First-principles data

According to r²SCAN+rVV10//rev-vdW-DF2, HCOOH(a) → COOH(a) + H(a) on the Ru(101̄5) surface with a preadsorbed oxygen density of 8.9 atoms/nm² (A = 1.35 nm²) (remark: the same calculation in rev-vdW-DF2 missed its lab check on clean surfaces' barriers; the layer rearranges into a higher form than its reference, and a lower one may exist; the search may have missed a lower arrangement of the layer) has an intrinsic activation energy of the surface step, from the adsorbed reactant of 1.11 eV and a reverse activation barrier from the separately adsorbed products of 0.85 eV.